When TiZrSnC (P6₃mc) is calculated with DFT (PBEsol) (remark: without LO-TO splitting), the highest optical phonon frequency at Γ is 590 cm⁻¹.